First-principles data

## wurtzite AlN (P63mc), Hf on Al's site next to Sc on Al's site, charge -1, spin 1, about Cs symmetry, nucleus: Sc with 4 N at 2.09 to 2.15 Å, part of the defect, 2.79 Å from the atom with the most spin
HSE06 results
remark: transition-metal guests' couplings missed their lab check; the orbital term is left out, and may be large
smallest-magnitude principal value of the ⁴⁵Sc hyperfine tensor: -5.23 MHz
eigenvalue of the hyperfine matrix A(⁴⁵Sc) with the middle absolute value: 6.82 MHz
largest-magnitude principal value of the ⁴⁵Sc hyperfine tensor: 26.1 MHz
core-polarization contribution to the ⁴⁵Sc isotropic hyperfine coupling constant: -34.9 MHz